First-principles data

Calculations on HfZrO4 (space group P-4m2) (+2.4% uniaxial strain along [001]) with DFT (PBEsol) yield a calculated E_g of 4.29 eV.

With DFT (PBE), we obtain for CrMnSi2 (space group P21) a distance from manganese to the closest atom in its first coordination shell of 2.284 Å and a longest Mn bond length in the first coordination shell of 2.822 Å.